Calculated properties

Ti(NH2)(HI)I2 adsorbate on the N/Ti-terminated TiN(100) facet; rev-vdW-DF2 (remark: a bond is so stretched that an adsorbate may be little more than its pieces; some starts fell apart, so it may be short-lived); shortest bond from adsorbate Ti to surface N: 1.95 Å; shortest bond from adsorbate Ti to surface Ti: 2.91 Å; shortest bond from adsorbate I to surface Ti: 3.02 Å; shortest bond from adsorbate N to surface Ti: 2.16 Å; I-H bond length within the adsorbate: 1.66 Å; Ti-I bond length within the adsorbate: 2.72 Å